DFT results

Calculations on Ta₄BaK₃O₁₂ (space group Im-3m) with r2SCAN meta-GGA yield a V/N of 13.0 Å3/atom.